{"formula": "bare TiN(100)", "case": "reaction [C4H10Si]H* + MoO2Cl2 → [C4H10Si]MoO2Cl* + HCl at a full inhibitor layer of butylsilane (bound by SiH3(nBu) → SiC4H11* + ½ H2; 5.6 per nm²), 1.78 nm² cell", "xc": "optB88-vdW//r2SCAN+rVV10", "remark": "not checked against measurements; the reference layer relaxed to a lower form; the top may be a constrained point on the way into the layer", "ΔETS (vs. separated reactants) [eV]": 2.70}
{"formula": "bare Ru(10-10)", "case": "reaction [C5H14NSi]* + Hf(NMe2)4 → NMe2* + [C5H14NSi]Hf(NMe2)3* (Hf(NMe2)4 = tetrakis(dimethylamido)hafnium) at a full inhibitor layer of (dimethylamino)trimethylsilane (bound by SiMe3(NMe2) → SiC5H14N* + ½ H2; 2.2 per nm²), 0.92 nm² cell", "xc": "r2SCAN+rVV10", "remark": "not checked against measurements; a structure isn't fully relaxed; from a constrained structure, not a true saddle; its electronic state is in doubt; r2SCAN+rVV10's magnetism here may be an artefact", "ΔETS (vs. separated reactants) [eV]": 2.44}
{"formula": "bare (110) face of tungsten", "case": "reaction Hf(NMe2)4 → C8H23HfN4* + H* (by C-H scission; Hf(NMe2)4 = tetrakis(dimethylamido)hafnium) at a full inhibitor layer of 1-hexene (bound by BuCHCH2 → C6H11* + ½ H2; 3.4 per nm²), less one molecule per cell,, simulation cell cross-section 1.48 nm²", "xc": "r2SCAN+rVV10", "remark": "not checked against measurements", "ΔETS (vs. separated reactants) [eV]": -0.02, "ETS − EIS, with the adsorbed state as initial state (IS) [eV]": 0.92, "ΔETS, inhibited minus uninhibited surface, each at its best site [eV]": 3.60, "reaction energy before product desorption, relative to the separated reactants [eV]": -0.72}
{"formula": "amorphous SiO₂ surface bearing 4.1 OH groups per nm²", "case": "reaction [C6H5O]* + Ru(tmm)(CO)3 → [C6H5O]Ru(tmm)(CO)2* + CO (Ru(tmm)(CO)3 = tricarbonyl(trimethylenemethane)ruthenium) at a full inhibitor layer of phenol (bound by phenol + OH* → C6H5O* + H2O; 4.1 per nm²), simulation cell cross-section 1.45 nm²", "xc": "optB88-vdW//r2SCAN+rVV10", "remark": "not checked against measurements; from a constrained structure, not a true saddle; one patch of a glass that a learned potential made; the slab has a lower form", "ΔETS (vs. separated reactants) [eV]": 3.87, "ETS − EIS, with the adsorbed state as initial state (IS) [eV]": 4.60}